Computed values

Within r²SCAN, BCr2 (space group I4/mcm, tetragonal) is found to have a modulus of rigidity of 205 GPa and an elastic modulus of 506 GPa.
Within r2SCAN+rVV10, AlTe4Y5 (space group I4/m, tetragonal) is found to have a modulus of rigidity of 36 GPa and an elastic modulus of 91 GPa.
Within r2SCAN+U, LiNiMnO4 (space group Imma) is found to have a modulus of rigidity of 69 GPa and an elastic modulus of 177 GPa.
Se6SiSn2 (space group C2/c, monoclinic) was studied in r2SCAN+rVV10, where its modulus of rigidity equals 10 GPa and its elastic modulus equals 25 GPa.